Crystal & Symmetry & Functional & Remark & E_f [eV per atom] \\
\hline
O6RaSb2 & P-31m, No. 162 & LDA & doubtful: it includes the strain energy of another functional's geometry & -2.23 \\